First-principles data

a-In-Zn-O (cation ratio In:Zn = 1:2), Zn atom (neighbours O at 1.95, 1.98, 2.03, 2.10 and 2.46 Å; nearest metal Zn at 2.70 Å), quenched structure 3, no defects / DFT (r2SCAN) (remark: not checked against measurements; a learned potential made the glass) / initial-state contribution to the Zn 1s binding energy shift from the average over Zn atoms in the defect-free film: 0.02 eV
a-Ga-Zn-O (cation ratio Ga:Zn = 1:2), Zn atom (bonded to 4 O and 1 H; to 4 O without the defect; 1.90 Å from the defect) at interstitial H (charge -1; as H on metal; nearest metals Zn at 1.7 Å, Zn at 1.8 Å, Zn at 1.9 Å, Zn at 2.6 Å and Zn at 3.3 Å) / DFT (r2SCAN) (remark: not checked against measurements; a learned potential made the glass; usually not the lowest form at this charge; without the cell's charged background, about 0.2 eV higher per unit of positive charge; with the core hole its sign may differ) / initial-state contribution to the Zn 1s binding energy shift from the average over Zn atoms in the defect-free film: 0.03 eV / initial-state Zn 1s core-level shift (CLS) from the same atom's binding energy in the pristine structure: 0.22 eV
a-Ga-Zn-O (cation ratio Ga:Zn = 1:5), Zn atom (bonded to 4 O; 2.46 Å from the defect) at interstitial H (charge -1; as a hydroxyl; nearest metals Zn at 2.4 Å, Zn at 2.4 Å, Zn at 2.5 Å, Ga at 2.6 Å and Zn at 2.8 Å) / DFT (r2SCAN) (remark: not checked against measurements; a learned potential made the glass; metals trap two of the electrons, and in HSE06 such forms are almost never as stable as charge +1; without the cell's charged background, about 0.2 eV higher per unit of positive charge; with the core hole its sign may differ) / initial-state contribution to the Zn 1s binding energy shift from the average over Zn atoms in the defect-free film: 0.18 eV / initial-state Zn 1s core-level shift (CLS) from the same atom's binding energy in the pristine structure: 0.08 eV
a-In-Zn-O (cation ratio In:Zn = 1:3), Zn atom (bonded to 4 O; 3.61 Å from the defect) at an O vacancy (charge +2; the missing O was bonded to 1 In and 3 Zn; nearest metals Zn at 2.1 Å, Zn at 2.1 Å, In at 2.5 Å, Zn at 2.8 Å and In at 3.3 Å) / DFT (r2SCAN) (remark: not checked against measurements; a learned potential made the glass; without the cell's charged background, about 0.2 eV higher per unit of positive charge; with the core hole its sign may differ) / initial-state contribution to the Zn 1s binding energy shift from the average over Zn atoms in the defect-free film: 0.21 eV / initial-state Zn 1s core-level shift (CLS) from the same atom's binding energy in the pristine structure: 0.07 eV
In-Ga-Zn oxide (amorphous, 1:1:2 metal atomic ratio), Zn atom (neighbours O at 1.94, 1.94 and 2.03 Å; H at 1.76 Å; nearest metal In at 3.08 Å; 1.76 Å from the defect) at an O vacancy holding two H (charge +2; as one H on metal and a hydroxyl; the missing O was bonded to 2 In and 2 Zn; nearest metals Zn at 1.9 Å, In at 2.2 Å, In at 2.5 Å, Zn at 2.6 Å and Ga at 3.3 Å) / DFT (r2SCAN) (remark: not checked against measurements; a learned potential made the glass; without the cell's charged background, about 0.2 eV higher per unit of positive charge; with the core hole its sign may differ) / initial-state contribution to the Zn 1s binding energy shift from the average over Zn atoms in the defect-free film: 0.80 eV / initial-state Zn 1s core-level shift (CLS) from the same atom's binding energy in the pristine structure: 0.68 eV
a-In-Zn-O (cation ratio In:Zn = 1:5), Zn atom (bonded to 4 O; 2.17 Å from the defect) at an O vacancy holding one H (charge +1; as H on metal; the missing O was bonded to 4 Zn; nearest metals Zn at 1.9 Å, Zn at 2.0 Å, Zn at 2.2 Å, Zn at 2.3 Å and Zn at 2.7 Å) / DFT (r2SCAN) (remark: not checked against measurements; a learned potential made the glass; without the cell's charged background, about 0.2 eV higher per unit of positive charge; with the core hole its sign may differ) / initial-state contribution to the Zn 1s binding energy shift from the average over Zn atoms in the defect-free film: 0.06 eV / initial-state Zn 1s core-level shift (CLS) from the same atom's binding energy in the pristine structure: -0.06 eV
a-Ga-Zn-O (cation ratio Ga:Zn = 2:1), Zn atom (neighbours O at 1.90, 1.98 and 2.04 Å; H at 1.72 Å; nearest metal Ga at 2.91 Å; 1.72 Å from the defect) at interstitial H (charge -1; as H on metal; nearest metals Zn at 1.7 Å, Zn at 1.7 Å, Ga at 2.5 Å, Ga at 3.1 Å and Ga at 3.3 Å) / DFT (r2SCAN) (remark: not checked against measurements; a learned potential made the glass; usually not the lowest form at this charge; includes a lasting rearrangement of the glass; without the cell's charged background, about 0.2 eV higher per unit of positive charge; with the core hole its sign may differ) / initial-state contribution to the Zn 1s binding energy shift from the average over Zn atoms in the defect-free film: 0.40 eV / initial-state Zn 1s core-level shift (CLS) from the same atom's binding energy in the pristine structure: 0.25 eV
In-Ga-Zn oxide (amorphous, 4:2:3 metal atomic ratio), Zn atom (bonded to 4 O; to 5 O without the defect; 2.27 Å from the defect) at an O vacancy holding one H (charge -1; as H on metal; the missing O was bonded to 2 In and 2 Zn; nearest metals In at 1.7 Å, In at 2.1 Å, Zn at 2.3 Å, Zn at 2.3 Å and In at 3.2 Å) / DFT (r2SCAN) (remark: not checked against measurements; a learned potential made the glass; metals trap two of the electrons, and in HSE06 such forms are almost never as stable as charge +1; without the cell's charged background, about 0.2 eV higher per unit of positive charge; with the core hole its sign may differ) / initial-state contribution to the Zn 1s binding energy shift from the average over Zn atoms in the defect-free film: 0.29 eV / initial-state Zn 1s core-level shift (CLS) from the same atom's binding energy in the pristine structure: 0.51 eV
In-Ga-Zn oxide (amorphous, 3:1:2 metal atomic ratio), Zn atom (bonded to 4 O; 3.17 Å from the defect) at an O vacancy (charge +2; the missing O was bonded to 2 In, 1 Ga and 1 Zn; nearest metals In at 1.9 Å, Ga at 2.0 Å, In at 2.6 Å, In at 2.9 Å and Zn at 3.2 Å) / DFT (r2SCAN) (remark: not checked against measurements; a learned potential made the glass; includes a lasting rearrangement of the glass; without the cell's charged background, about 0.2 eV higher per unit of positive charge; with the core hole its sign may differ) / initial-state contribution to the Zn 1s binding energy shift from the average over Zn atoms in the defect-free film: -0.03 eV / initial-state Zn 1s core-level shift (CLS) from the same atom's binding energy in the pristine structure: 0.13 eV
In-Ga-Zn oxide (amorphous, 1:4:1 metal atomic ratio), Zn atom (bonded to 5 O; to 4 O without the defect; 2.57 Å from the defect) at an O vacancy holding one H (charge -1; as H on metal; the missing O was bonded to 2 Ga; nearest metals Ga at 1.9 Å, Ga at 2.3 Å, Zn at 2.6 Å, Ga at 2.9 Å and Zn at 3.0 Å) / DFT (r2SCAN) (remark: not checked against measurements; a learned potential made the glass; metals trap two of the electrons, and in HSE06 such forms are almost never as stable as charge +1; without the cell's charged background, about 0.2 eV higher per unit of positive charge; with the core hole its sign may differ) / initial-state contribution to the Zn 1s binding energy shift from the average over Zn atoms in the defect-free film: -0.13 eV / initial-state Zn 1s core-level shift (CLS) from the same atom's binding energy in the pristine structure: -0.41 eV
amorphous Ga-Zn oxide (Ga:Zn = 1:1), Zn atom (bonded to 4 O; 2.77 Å from the defect) at an O vacancy (charge +2; the missing O was bonded to 1 Ga and 3 Zn; nearest metals Ga at 2.1 Å, Zn at 2.7 Å, Zn at 2.8 Å, Zn at 2.9 Å and Ga at 3.2 Å) / DFT (r2SCAN) (remark: not checked against measurements; a learned potential made the glass; includes a lasting rearrangement of the glass; without the cell's charged background, about 0.2 eV higher per unit of positive charge; with the core hole its sign may differ) / initial-state contribution to the Zn 1s binding energy shift from the average over Zn atoms in the defect-free film: 0.21 eV / initial-state Zn 1s core-level shift (CLS) from the same atom's binding energy in the pristine structure: -0.06 eV
In-Ga-Zn oxide (amorphous, 2:1:3 metal atomic ratio), Zn atom (bonded to 4 O; 3.69 Å from the defect) at interstitial H (charge -1; as a hydroxyl; nearest metals Zn at 2.5 Å, Zn at 2.6 Å, Zn at 2.6 Å, Ga at 2.7 Å and In at 2.7 Å) / DFT (r2SCAN) (remark: not checked against measurements; a learned potential made the glass; it may ionize in a larger cell; metals trap two of the electrons, and in HSE06 such forms are almost never as stable as charge +1; without the cell's charged background, about 0.2 eV higher per unit of positive charge; with the core hole its sign may differ) / initial-state contribution to the Zn 1s binding energy shift from the average over Zn atoms in the defect-free film: 0.09 eV / initial-state Zn 1s core-level shift (CLS) from the same atom's binding energy in the pristine structure: 0.08 eV
amorphous In-Zn oxide (In:Zn = 1:1), Zn atom (bonded to 4 O; 3.39 Å from the defect) at an O vacancy with one H 3.6 Å away (charge -1; as H on metal; the missing O was bonded to 1 In and 3 Zn; the metals nearest to the vacant site are In at 2.0 Å, Zn at 2.1 Å, In at 2.4 Å, In at 2.6 Å and Zn at 3.1 Å) / DFT (r2SCAN) (remark: not checked against measurements; a learned potential made the glass; it may ionize in a larger cell; metals trap two of the electrons, and in HSE06 such forms are almost never as stable as charge +1; without the cell's charged background, about 0.2 eV higher per unit of positive charge; with the core hole its sign may differ) / initial-state contribution to the Zn 1s binding energy shift from the average over Zn atoms in the defect-free film: 0.18 eV / initial-state Zn 1s core-level shift (CLS) from the same atom's binding energy in the pristine structure: 0.02 eV
a-In-Zn-O (cation ratio In:Zn = 2:1), Zn atom (bonded to 4 O; 3.01 Å from the defect) at interstitial H (charge -1; as H on metal; nearest metals In at 1.8 Å, Zn at 2.2 Å, Zn at 2.5 Å, In at 2.7 Å and In at 3.0 Å) / DFT (r2SCAN) (remark: not checked against measurements; a learned potential made the glass; usually not the lowest form at this charge; includes a lasting rearrangement of the glass; without the cell's charged background, about 0.2 eV higher per unit of positive charge; with the core hole its sign may differ) / initial-state contribution to the Zn 1s binding energy shift from the average over Zn atoms in the defect-free film: 0.03 eV / initial-state Zn 1s core-level shift (CLS) from the same atom's binding energy in the pristine structure: 0.03 eV
In-Ga-Zn oxide (amorphous, 3:2:1 metal atomic ratio), Zn atom (bonded to 4 O and 1 H; to 5 O without the defect; 2.24 Å from the defect) at an O vacancy with one H 2.0 Å away (charge -1; as H on metal; the missing O was bonded to 3 In and 1 Ga; the metals nearest to the vacant site are Ga at 1.8 Å, In at 1.8 Å, In at 2.2 Å, In at 2.4 Å and Ga at 3.8 Å) / DFT (r2SCAN) (remark: not checked against measurements; a learned potential made the glass; it may ionize in a larger cell; metals trap two of the electrons, and in HSE06 such forms are almost never as stable as charge +1; without the cell's charged background, about 0.2 eV higher per unit of positive charge; with the core hole its sign may differ) / initial-state contribution to the Zn 1s binding energy shift from the average over Zn atoms in the defect-free film: -0.01 eV / initial-state Zn 1s core-level shift (CLS) from the same atom's binding energy in the pristine structure: 0.07 eV
In-Ga-Zn oxide (amorphous, 1:2:1 metal atomic ratio), Zn atom (bonded to 4 O; 3.44 Å from the defect) (the lower in shift of 2 such) at interstitial H (charge -1; as H on metal; nearest metals Ga at 1.6 Å, In at 2.1 Å, Zn at 2.9 Å, Zn at 3.4 Å and Zn at 3.4 Å) / DFT (r2SCAN) (remark: not checked against measurements; a learned potential made the glass; usually not the lowest form at this charge; includes a lasting rearrangement of the glass; without the cell's charged background, about 0.2 eV higher per unit of positive charge; with the core hole its sign may differ) / initial-state contribution to the Zn 1s binding energy shift from the average over Zn atoms in the defect-free film: -0.22 eV / initial-state Zn 1s core-level shift (CLS) from the same atom's binding energy in the pristine structure: -0.22 eV
In-Ga-Zn oxide (amorphous, 5:1:6 metal atomic ratio), Zn atom (bonded to 4 O; 3.32 Å from the defect) (the higher in shift of 2 such) at an O vacancy holding one H (charge -1; as H on metal; the missing O was bonded to 2 In and 1 Ga; nearest metals Ga at 1.6 Å, In at 1.7 Å, In at 2.4 Å, Zn at 3.3 Å and Zn at 3.7 Å) / DFT (r2SCAN) (remark: not checked against measurements; a learned potential made the glass; it may ionize in a larger cell; metals trap two of the electrons, and in HSE06 such forms are almost never as stable as charge +1; without the cell's charged background, about 0.2 eV higher per unit of positive charge; with the core hole its sign may differ) / initial-state contribution to the Zn 1s binding energy shift from the average over Zn atoms in the defect-free film: 0.17 eV / initial-state Zn 1s core-level shift (CLS) from the same atom's binding energy in the pristine structure: 0.02 eV
low-density non-crystalline InGaZnO4 (mass density 5.53 g/cm³), Zn atom (bonded to 5 O; 2.88 Å from the defect) at two interstitial H from a split H2 (charge 0; as one H on metal and a hydroxyl; the metals nearest to either H are Zn at 1.6 Å, Ga at 2.4 Å, Zn at 2.5 Å, Ga at 2.6 Å and Zn at 2.7 Å) / DFT (r2SCAN) (remark: not checked against measurements; a learned potential made the glass; with the core hole its sign may differ) / initial-state contribution to the Zn 1s binding energy shift from the average over Zn atoms in the defect-free film: -0.70 eV / initial-state Zn 1s core-level shift (CLS) from the same atom's binding energy in the pristine structure: -0.16 eV
a-Ga-Zn-O (cation ratio Ga:Zn = 5:1), Zn atom (bonded to 4 O; 3.49 Å from the defect) at an O vacancy holding one H (charge +1; as H on metal; the missing O was bonded to 2 Ga and 1 Zn; nearest metals Ga at 1.7 Å, Zn at 2.0 Å, Ga at 2.5 Å, Ga at 2.8 Å and Ga at 3.2 Å) / DFT (r2SCAN) (remark: not checked against measurements; a learned potential made the glass; without the cell's charged background, about 0.2 eV higher per unit of positive charge; with the core hole its sign may differ) / initial-state contribution to the Zn 1s binding energy shift from the average over Zn atoms in the defect-free film: 0.54 eV / initial-state Zn 1s core-level shift (CLS) from the same atom's binding energy in the pristine structure: -0.16 eV
In-Ga-Zn oxide (amorphous, 3:1:1 metal atomic ratio), Zn atom (bonded to 4 O; 3.32 Å from the defect) at an O vacancy (charge +2; the missing O was bonded to 2 In and 1 Ga; nearest metals Ga at 2.1 Å, In at 2.2 Å, In at 2.3 Å, In at 3.2 Å and Zn at 3.3 Å) / DFT (r2SCAN) (remark: not checked against measurements; a learned potential made the glass; includes a lasting rearrangement of the glass; without the cell's charged background, about 0.2 eV higher per unit of positive charge; with the core hole its sign may differ) / initial-state contribution to the Zn 1s binding energy shift from the average over Zn atoms in the defect-free film: 0.25 eV / initial-state Zn 1s core-level shift (CLS) from the same atom's binding energy in the pristine structure: -0.07 eV